Computed values

Compound	Space group	System	Method	Remark	Result
monoclinic hafnium oxide	P2_1/c	F in an interstitial position neighboring H in an interstitial position, net magnetization 1 μB (q = -1), 0 μB (q = -2), metastable geometry for q = -2	DD-r2SCAN	one charge is never the lowest (negative U); the pair isn't bound at some charges; such values missed their lab check	vertical photoionisation energy for electron release from charge state -2 1.03 eV
clean TiN(100) surface	-	SiH2I2 adsorbed on a full inhibitor layer of aniline (bound by aniline → C6H6N* + ½ H2; 4.5 per nm²), less one molecule per cell,, A = 1.78 nm², P = 10 Pa	transition-state theory on optB88-vdW//r2SCAN+rVV10	not checked against measurements; with estimated vibrations	log10 of the equilibrium site occupancy (fraction of sites) by the intact molecule at 400 °C, neglecting reactions -6.7